{"compound": "ordered NbW0.5Mo0.5S4", "space_group": "Pmm2, No. 25", "system": "+3% biaxial strain parallel to (010)", "method": "GFN1-xTB (tight binding)", "remark": "doubtful: it relaxed to a cell whose proportions differ from the given one's by over 8%", "density of states within about 0.4 eV of the Fermi level [states/eV per atom]": 0.527, "energy relative to the unstrained cell [meV/atom]": 16.98, "mean in-plane stress, positive in tension [GPa]": 4.971}